Calculations on gallium substituting for nickel in Na2NiO2 (space group C2/m) (1/7 substitution) with r²SCAN yield a net μ_spin per cell of 1 μB and a largest atomic spin magnetic moment of 0.509 μB.

With GGA-PBEsol, we obtain for a 2D sheet of ordered AsSbSe0.5TeS1.5 a mean nearest-neighbour distance of 2.609 angstrom, a separation of the outermost nuclei along the surface normal of 7.328 angstrom, a unit-cell parameter a of 3.861 angstrom, a b of 6.684 angstrom, an average distance between Te and its 3 nearest neighbours of 2.929 angstrom and an average distance between S and its 3 nearest neighbours of 2.648 angstrom.

Calculations on a neutral Si vacancy (site 2 of 2) in HfSnGe2Si2N8 (space group P1) (28-atom cell, from the pure elements) with rSCAN (remark: doubtful: it includes the strain energy of another functional's geometry) yield an E_form of 9.2 eV.

Calculations on a (11-20)-oriented surface of CGeSi2 (space group R3m) (7.0 Å thick film) with GGA-PBE yield a vacuum work function of 4.6 eV.